DFT results

magnesium germanium phosphide (MgGeP2) in I-42d, tetragonal, Ge-site Se, doped with 12.5% selenium
functional: DFT-HSE06
calculated max. energy gap near EF: 0.756 eV
calculated ε(lowest unoccupied) − ε(highest occupied): 0.756 eV
expt.: undoped MgGeP2 (sphalerite, F-43m): band gap = 2.0 eV

BaScAsO5 in C2/c, neutral As vacancy, 32-atom cell
functional: DFT-HSE06
calculated max. energy gap near EF: 3.495 eV
calculated ε(lowest unoccupied) − ε(highest occupied): 1.266 eV
total magnetization of the cell: 1 μ_B
largest on-site spin moment: 0.439 μ_B